Computed values

## anatase (TiO₂)_8 containing 5 substitutional Zr at Ti positions, single SQS, zero stress, space group P2, ideal anatase axes with a ≤ b, single domain at 0 K and constant strain
DFT-PBEsol results
remark: the same calculation in r2SCAN+rVV10 missed its lab check
mean zero-frequency dielectric permittivity ε(0): 25.3
static dielectric constant ε0 in the a direction: 28.5
b-axis static k value: 28.5
static dielectric constant along c: 19.0

## P21/c-phase Hf₀.₅Zr₀.₅O₂ with an uncompensated oxygen-vacancy concentration of 1.56% of oxygen sites, epitaxially strained to the (111) plane of the polar phase at +2% biaxial strain, in its own lowest-energy orientation, single Hf₁₆Zr₁₆O₆₃ SQS
DFT-PBEsol results
remark: not checked against measurements
one third of the trace of the static dielectric tensor at fixed strain: 20.7
static permittivity normal to the film at fixed strain, with its long axis at about 55° to the film's normal, its twofold axis at about 55° to the film's normal and the normal within its obtuse angle: 21.4
tr(ε∞)/3: 5.52
lowest principal static dielectric constant at constant strain: 17.0
middle principal static relative permittivity at fixed strain: 22.2
largest principal static dielectric constant at fixed strain: 22.9

## monoclinic (P21/c) Hf0.5Zr0.5O2 with Sc on 6.25% of the cation sites, compensating vacancies on 1.56% of the O sites and uncompensated vacancies on 1.56% of the O sites, stress-free, one quasi-random Hf15Zr15Sc2O62 cell
hybrid DFT (HSE06) results
remark: not checked against measurements
one third of the trace of the static dielectric tensor at fixed strain: 17.9
tr(ε∞)/3: 4.49
lowest principal static dielectric constant at constant strain: 15.5
middle principal static relative permittivity at fixed strain: 18.4
largest principal static dielectric constant at fixed strain: 19.8

## 75 cation% Zr-substituted m-phase HfO₂ (P21/c) with sequential dopant filling of contiguous cation layers stacked along the a direction of the polar phase, no external stress, supercell composition Zr₂₄Hf₈O₆₄
hybrid DFT (HSE06) results
one third of the trace of the static dielectric tensor at fixed strain: 18.7
lowest principal static dielectric constant at constant strain: 15.7
middle principal static relative permittivity at fixed strain: 19.3
largest principal static dielectric constant at fixed strain: 21.0

## tetragonal (P42/nmc) Hf0.5Zr0.5O2 with Ba on 3.12% of the cation sites and compensating vacancies on 1.56% of the O sites, clamped to the polar phase's (111) plane at -3% biaxial strain, in its own lowest orientation, one quasi-random Zr16Hf15BaO63 cell
DFT (LDA) results
remark: the same calculation in r2SCAN+rVV10 missed its lab check; the tetragonal cell is distorted, and is tetragonal only on average
one third of the trace of the static dielectric tensor at fixed strain: 27.3
static ε^S33 in the film frame, fourfold axis at ~55° to the film normal: 30.6
lowest principal static dielectric constant at constant strain: 18.0
middle principal static relative permittivity at fixed strain: 28.1
largest principal static dielectric constant at fixed strain: 35.8

## monoclinic (P21/c) ZrO2 with Y on 3.12% of the cation sites and V on 3.12% of the cation sites, stress-free, one quasi-random Zr30YVO64 cell
DFT-PBEsol results
one third of the trace of the static dielectric tensor at fixed strain: 22.1
lowest principal static dielectric constant at constant strain: 17.6
middle principal static relative permittivity at fixed strain: 23.2
largest principal static dielectric constant at fixed strain: 25.6

## charge-compensated Mo-doped polar orthorhombic HfO₂ (Pca2_1) with Mo on 6.25% and vacancies on 3.12% of the cation sites, stress-free, Hf₂₉Mo₂O₆₄ SQS supercell, one configuration
r2SCAN+rVV10 results
one third of the trace of the static dielectric tensor at fixed strain: 23.2
long-axis (a) static dielectric constant, strain-clamped: 21.0
static dielectric constant along b at fixed strain: 23.5
εcc(0) at fixed strain, c being the polar axis: 25.1

## monoclinic HfO₂ of space group P21/c doped with Y (6.25% of cation sites) and Ti (3.12% of cation sites), compensated by vacancies on 1.56% of O sites, stress-free, Hf₂₉Y₂TiO₆₃ SQS supercell, one configuration
DFT (LDA) results
one third of the trace of the static dielectric tensor at fixed strain: 17.5
lowest principal static dielectric constant at constant strain: 14.9
middle principal static relative permittivity at fixed strain: 17.9
largest principal static dielectric constant at fixed strain: 19.7